LiBeP [P4/nmm], Be vacancy (V_Be) / r²SCAN with HSE06 band edges / (0/−2) transition level above the valence band 0.26 eV / (0/−2) transition level below the conduction band 1.51 eV
Ba₄O₃(01-12) [R-3m], top layer half a plane of O, then Ba / r²SCAN+rVV10 / mean of the two principal surface stresses (tension positive) 0.0 N/m
Cu₂CdSnSe₂S₂(010) [Fmm2], top layer CdSnSe₂, then S, from the bulk band edges / r2SCAN / ionization potential (IP) 5.3 eV
Y6Al2O [Fm-3m], (110) surface, ending in half a plane of Y over Y2Al2O / r2SCAN / E_vac − EF 3.1 eV
ZrSiO4 [I41/amd], F on O's site next to interstitial H / HSE06 / (+2/0) transition level above the valence band 3.96 eV / (+2/0) transition level below the conduction band 2.49 eV / (0/−1) acceptor level above the valence band 6.00 eV / (0/−1) acceptor level below the conduction band 0.45 eV / (−1/−2) double acceptor level above the valence band 6.19 eV / (−1/−2) double acceptor level below the conduction band 0.27 eV
CuAlTeS [Cc], S-on-Te antisite defect (S_Te), at the defect's most favorable μ limit / r²SCAN with HSE06 band edges / defect formation energy E^f for a mid-gap Fermi level 0.21 eV
BaPdAs [P-6m2], (0001) surface, ending in half a plane of Ba over PdAs / r²SCAN+rVV10 / shift of the outer Ba atoms toward the vacuum, relative to the slab midplane -0.41 Å
BaGa4O7 [P63/m], (10-10) surface, ending in BaGa2O4 over Ga4O6 / r2SCAN / height of occupied surface states above the valence-band maximum (VBM) 0.43 eV / mean of the two principal surface stresses (tension positive) 1.0 N/m
δ-VN, P at infinite dilution / r2SCAN (remark: it replaces V; with a chemical potential of -1.42 eV for the replaced atom) / dissolution energy from the elemental solute 2.05 eV
LaPd₆Ga₄(10-10) [P-6m2], top layer 2 Pd, then Ga, Ga, 2 Pd and Pd / r2SCAN / E_vac − EF 4.5 eV
TeO2 [C2/c], Al on Te's site, in the growth that favours it most / r²SCAN+rVV10 with HSE06 band edges (remark: further charges may be stable) / formation energy at the VBM for charge state 0 3.98 eV / formation energy at the VBM for charge state -1 4.33 eV
4H-SiC, vacancy–Sc complex (V_Si–Sc_Si) / HSE06 (remark: Sc_Si–v_Si(-3) can rearrange into a lower defect; Sc_Si–v_Si can rearrange into a lower defect; v_Si can rearrange into a lower defect) / binding energy of the complex for Sc_Si′ + V_Si′′ → (Sc_Si–V_Si)′′′ (positive = bound) -0.63 eV